AgAlB₄ (Immm) by HSE06 => DOS near E_F (about ±0.2 eV) 0.143 states/eV per atom
ordered Mg₀.₇₅Hg₀.₂₅S (P4̄3m), (110) biaxial strain, ε = +1% by DD-r²SCANH+SOC => computed lowest direct bandgap 3.576 eV
Cu₂CdSnS₂Se₂ (C2) by M06-2X => computed E_g 3.68 eV
CaAl₂C₂ (P3̄m1) by optPBE-vdW => directionally averaged hole effective mass (harmonic mean) 0.475 m₀, Hill-averaged shear modulus G_H 108.4 GPa, Young's modulus (Voigt–Reuss–Hill average) 251.9 GPa, C11 294.2 GPa, C12 54.70 GPa
Au₃Hg₂In₃Te₈ (P4̄), with the lattice vectors of Ag₃Hg₂In₃Te₈ by GGA-PBEsol (remark: without LO-TO splitting) => top zone-centre optical mode 161 1/cm
VMoC (P31m) by PET-OMat-S (machine-learned potential) => formation energy per atom -0.37 eV/atom
Sr₂Li₂CoO₂S₂ (I4/mmm), +1.5% uniaxial strain parallel to [001] by GGA-PBEsol => DOS near E_F (about ±0.2 eV) 0.283 states/eV per atom, spin polarization P close to the Fermi level -67.95 %, maximum local spin moment 1.605 Bohr magnetons, strain energy per atom 0.769 meV/atom, uniaxial stress (tension positive) 1.270 GPa
InGa3PAs3 (Pmm2) by r²SCAN => cell volume per atom 23.4 Å^3/atom
Rh₃AgGa₂ (P2/m) by r²SCAN (remark: without LO-TO splitting) => top zone-centre optical mode 268 1/cm
Rb₂Cd₂SnTe₄ (C2/m), with the lattice vectors of Cs₂Cd₂SnTe₄ by HSE06 => computed lowest direct bandgap 1.857 eV
ilmenite-type ZnGeO₃ (R3̄), +2.4% biaxial strain in (0001), no Poisson relaxation by r²SCAN => strain energy per atom 18.42 meV/atom, avg. in-plane stress (+ = tension) 11.83 GPa
CsNbCl6 (R-3), at 6 GPa by LDA (VWN) => computed lowest direct bandgap 2.195 eV